4H-SiC (P63mc), interstitial Mo, 4H polytype, charge +1, spin 1/2, about C3v symmetry, nucleus: C with 4 Si at 1.88 to 1.99 Å and 1 Mo at 2.31 Å, 2.31 Å from the atom with the most spin, mean of 3 alike by PBEsol on HSE06 geometries => ¹³C Fermi contact term a -3.45 MHz, dipolar ¹³C hyperfine coupling constant T (A∥ = a<sub>iso</sub> + 2T) 0.41 MHz, local spin population from Voronoi analysis 0.008 electrons
diamond (carbon), In<sub>C</sub> defect, charge +1, spin 1, about C3v symmetry, nucleus: C with 3 C at 1.50 Å and 1 In at 1.88 Å, 3.14 Å from the atom with the most spin by r²SCAN on HSE06 geometries (remark: in a test radical the isotropic part was over 25% off the all-electron value) => ¹³C Fermi contact term a -3.64 MHz, dipolar ¹³C hyperfine coupling constant T (A∥ = a<sub>iso</sub> + 2T) -0.98 MHz